We ran r2SCAN+SOC on Nb4Mo3Pt [No. 47] and found that its volume is 16.7 Å³/atom.